TbRu2Sb (Fm-3m, No. 225) by HSE (remark: 4f levels left out) => calculated minimum vertical gap between the valence and conduction bands 0.27 eV